| crystal | space group | case | theory | remark | result |
|---|---|---|---|---|---|
| the gas-phase reaction RuCp2 + Si(NH2)4 → Ru(NHSi(NH2)3)Cp + CpH | - | second reactant: a molecular model of an amino group; surface modeled: silicon nitride | ωB97M-V//ωB97X-D3(BJ) | not checked against measurements; the saddle lies below the separated products; another of the model's groups binds in the highest saddle, which may lie too low | ΔH‡(298 K) relative to separated reactants on the singlet surface 196.2 kJ mol⁻¹ |
| Mg and Ti co-doped wurtzite GaN (4.17% and 4.17% of cation sites, respectively) | - | fully relaxed, single Ga44Mg2Ti2N48 SQS | r²SCAN+rVV10 | - | average Z*_Born(N) for directions perpendicular to c -2.65 e; mean Born effective charge of nitrogen parallel to the c axis -2.80 e |
| cleavage of the Si–H bond in Si(OH)2F-H by aqueous HF | - | 1 M etchant, 3 more waters treated explicitly, associative channel | LC-ωPBE-D3(BJ)/SMD//B3LYP-D4 | this method missed its lab check | ΔG(separated reactants → reactant complex) at 25 °C 18.8 kJ mol⁻¹; relative Gibbs free energy of TS1 (Si-F bond forming and 2 H transfers, 25 °C, separated reactants set to zero) 34.3 kJ mol⁻¹; G(adduct intermediate) − G(separated reactants) at 25 °C 24.4 kJ mol⁻¹; ΔG‡ of TS2 (Si–H scission with H transfer, 25 °C) measured from the separated reactants 75.3 kJ mol⁻¹; free energy of the product complex with respect to the isolated reactants at 25 °C -74.2 kJ mol⁻¹ |
| gas-phase reaction GeCl3(OH) → GeCl2(OH) + Cl | - | - | r²SCAN-D4//PBE0-D3(BJ) | - | bond dissociation energy at 298 K (as an enthalpy) 368.4 kJ mol⁻¹ |
| MoSi2 | #139 | free-standing (101) slab, 1.78 nm thick,, [1-1-1] transport at 300 K, 18 atomic layers, two Si-terminated surfaces with an as-cut outer Si–Mo interlayer distance of 0.99 Å | PBEsol + non-self-consistent spin-orbit coupling on rescaled r²SCAN geometries | not checked against measurements | ballistic-limit G/W 7.00 G₀/nm; Sharvin conductance per unit area 0.306 ×10¹⁵ S/m²; ballistic conductance per area normalized to the bulk value 1.97; bulk-normalized conductivity (CRTA, same τ as bulk) 1.09 |
| silicon (amorphous, hydrogenated, 10 at.% H, cell formula H12Si108) | - | one NH3 molecule, at the diffusion bottleneck of one model cell, within a ring of 10 silicon atoms, centred 1.32 Å from the nearest atom of the undistorted glass, with a closest contact of 1.62 Å between H and H | r²SCAN+rVV10 | not checked against measurements; a learned potential made the glass; for the intact gas, which may also react with the glass; a lower path may be missing | overall permeation barrier along the optimal minimum-energy path (MEP) through the glass, referenced to the isolated gas species 3.33 eV; diffusion energy barrier ΔE_diff (top of the easiest pathway through the glass, with the lowest-energy site as zero) 4.60 eV; ΔZPE (permeation barrier) 0.10 eV |
| NH2/H-terminated Si(100)-(2×1) (one of each per dimer, all NH2 on the same side of the dimer row) | - | loss peak (mostly the symmetric N-H stretch of NH2 bonded to Si) in the infrared difference spectrum (after less before, reacting groups only, field normal to the surface, 20 cm-1 line width) of the step N-H* + SiMe3(NMe2) → N-SiMe3* + HNMe2, A_cell = 1.2 nm² | r²SCAN+rVV10 | the product may have lower forms | vibrational frequency in the harmonic approximation 3478 cm^-1 |
| clean silicon (001) 2×1 surface with one gallium atom in the nearest like top-layer site not bonded to the site | - | reaction SiH3CH3(g) → SiH2CH3* + H* (dissociative adsorption) at the two atoms of one dimer (bare Si and bare Si), lateral cell area of 2.36 nm² | transition-state theory on rev-vdW-DF2//r²SCAN+rVV10 | r2SCAN+rVV10 missed its lab check on barriers | log rate (base 10, s⁻¹ per free site) with the gas at 1 Torr as the initial state, at 400 °C 2.2; log rate (base 10, s⁻¹ per free site) with the gas at 1 Torr as the initial state, at 600 °C 2.1; log rate (base 10, s⁻¹ per free site) with the gas at 1 Torr as the initial state, at 800 °C 2.1; log rate (base 10, s⁻¹ per free site) with the gas at 1 Torr as the initial state, at 1000 °C 2.2; log₁₀ of the first-order rate constant for reaction from the adsorbed state, in s⁻¹, at 400 °C 9.7; log₁₀ of the first-order rate constant for reaction from the adsorbed state, in s⁻¹, at 600 °C 10.2 |
| single Pt atom on free-standing monolayer 1H-MoS2 with a V_MoS6 vacancy complex (one Mo and its six S neighbours missing) | - | in its adsorbed configuration | r²SCAN+rVV10 | - | atoms-in-molecules (AIM) charge on Pt -0.91 e; Hirshfeld spin population of Pt, N↑ − N↓ 0.00 μB; net spin magnetization 0 μB; shortest platinum–molybdenum distance 2.90 angstrom |
| amorphous In2O3 | - | O atom (bonded to 3 In; 3.05 Å from the defect) at an O vacancy (charge +2; the missing O was bonded to 3 In; nearest metals In at 2.5 Å, In at 2.9 Å, In at 3.2 Å, In at 3.6 Å and In at 3.8 Å) | LAK on r²SCAN geometries | such values missed their lab check; a learned potential made the glass; includes a lasting rearrangement of the glass | ¹⁷O C_Q 3.35 MHz |
| In-Ga-Zn oxide (amorphous, 3:2:1 metal atomic ratio) | - | Zn atom (bonded to 4 O; 3.57 Å from the defect) at interstitial H (charge +1; as a hydroxyl; nearest metals In at 2.5 Å, In at 2.7 Å, In at 2.7 Å, In at 2.9 Å and Ga at 2.9 Å) | r2SCAN | not checked against measurements; a learned potential made the glass; without the cell's charged background, about 0.2 eV higher per unit of positive charge; with the core hole its sign may differ | initial-state Zn 1s core-level binding energy shift relative to the Zn average in the defect-free film 0.14 eV; Zn 1s binding energy shift in the initial-state approximation, relative to the same atom without the defect 0.09 eV |
| gaseous [Mo(NEtMe)4]2 | - | - | ωB97M-V//PBE0-D3(BJ) | - | ground-spin-state multiplicity 1 |
| TaC | Fm-3m | dissolved Ru, rich limits set by the pure elements or spontaneous vacancies, ignoring other compounds | r2SCAN | not checked against measurements | Ta-rich equilibrium activation enthalpy of interstitial diffusion, with its most stable site as the zero of energy 7.76 eV; C-rich equilibrium activation enthalpy of interstitial diffusion, with its most stable site as the zero of energy 8.39 eV |
| zinc-blende ZnS(110), with one H2S for each top Zn, a third of them split into SH and H | - | band of the bend of SH bonded to three Zn (mixed with the rock of SH2 bonded to Zn; bend of SH bonded to Zn; 5 modes per cell), 1.2 nm² cell | PBEsol | not checked against measurements; rough, from few k-points | in-plane infrared intensity Ix + Iy per cell 89 km/mol |
| single Cs adatom on freestanding graphene with a six-atom vacancy where one complete ring is removed | - | - | rev-vdW-DF2 on r²SCAN+rVV10 geometries | not checked against measurements; leaving the opening costs more | through-plane migration barrier across the sheet from the landing site 0.45 eV |
| In-Ga-Zn oxide (amorphous, 2:1:2 metal atomic ratio) | - | O atom (bonded to 3 Zn at 1.90 to 1.92 Å), pristine structure from quench run 2 | r²SCAN with semicore states | such values missed their lab check; a learned potential made the glass | ¹⁷O C_Q 3.20 MHz |
| amorphous SiO2 with 4.1 OH per nm² | - | reaction OH* + benzotriazole → C6H4N3* + H2O, 1.45 nm² cell | optB88-vdW//r²SCAN+rVV10 | r2SCAN+rVV10 missed its lab check on barriers; one patch of a glass that a learned potential made; the slab has a lower form | activation barrier relative to the adsorbed state 1.41 eV; apparent activation energy relative to the separated reactants -0.25 eV |
| GaSb | F-43m | slip by 1/2[1-10] on (111), in the shuffle set, under 2% compressive biaxial strain in the plane | HSE06 on r²SCAN geometries | not checked against measurements; the cell has little or no gap | unstable stacking fault energy γ_usf with relaxation only normal to the slip plane 1053 mJ/m² |
| the gas-phase silylation Ti(N(CH3)2)4 + SiH4 → Ti(N(CH3)2)3(SiH3) + HN(CH3)2 | - | - | r²SCAN-D4//ωB97X-D3(BJ) | not checked against measurements | ΔH‡(298 K) relative to separated reactants on the singlet surface 115.6 kJ mol⁻¹ |
| gas-phase dissociative ionization e⁻ + GaMe(OiPr) → GaMe + OiPr⁺ (rearranged) + 2 e⁻ | - | - | PBE0-D3(BJ)//ωB97X-D3(BJ) | not checked against measurements | minimum energy thermochemically required for the reaction at 0 K 7.96 eV |
| samarium-doped ZrO2 in the polar Pca2_1 phase, Sm on 6.25% of cation sites with compensating V_O on 1.56% of O sites | - | fully relaxed, single Zr30Sm2O63 SQS | HSE06 on r²SCAN+rVV10 geometries | not checked against measurements; 4f levels left out | theoretical bandgap energy (counting any defect levels) 4.8 eV |
| bare Mo(110) | - | inhibitor layer of pyrrole (bound by pyrrole → C4H4N* + ½ H2), 1.54 nm² cell | RPBE//r²SCAN+rVV10 | r2SCAN+rVV10 missed its lab check on layers' densities and losses | reaction energy per added molecule from 0 to 0.7 per nm² -0.65 eV; reaction energy per added molecule from 0.7 to 1.3 per nm² -0.72 eV; reaction energy per added molecule from 1.3 to 2 per nm² -0.57 eV; reaction energy per added molecule from 2 to 2.6 per nm² -0.44 eV; reaction energy per added molecule from 2.6 to 3.3 per nm² 0.15 eV; reaction energy per added molecule from 3.3 to 3.9 per nm² 0.97 eV |
| amorphous In-Ga-Zn oxide (In:Ga:Zn = 3:1:2) | - | Ga atom (bonded to 5 O; 3.80 Å from the defect) at an O vacancy (charge 0; the missing O was bonded to 1 In, 1 Ga and 2 Zn; nearest metals In at 1.4 Å, Zn at 1.8 Å, Zn at 2.6 Å, Ga at 3.0 Å and Ga at 3.6 Å) | r2SCAN | such values missed their lab check; a learned potential made the glass | ⁷¹Ga C_Q 13.3 MHz; EFG asymmetry parameter η 0.69 |
| a-Al2O3 (7.2 OH/nm²) | - | reaction [C5H7O2]* + MoOF4 → F* + [C5H7O2]MoOF3* at a full inhibitor layer of acetylacetone (enol) (bound by Hacac + OH* → C5H7O2* + H2O; 3.6 per nm²), less one molecule per cell,, at a gas pressure of 10 Pa, in a 1.11 nm² simulation cell | transition-state theory on HSE06-D3(BJ)//r²SCAN+rVV10 | not checked against measurements; one patch of a glass that a learned potential made; the product can fall back, so it assumes a further step that takes 1 s; the slab has a lower form; with estimated vibrations | common logarithm of the net per-site reaction rate in s⁻¹ at 250 °C, competition from other reactions ignored -14.8; common logarithm of the net per-site reaction rate in s⁻¹ at 400 °C, competition from other reactions ignored -14.6; common logarithm of the net per-site reaction rate in s⁻¹ at 550 °C, competition from other reactions ignored -14.5 |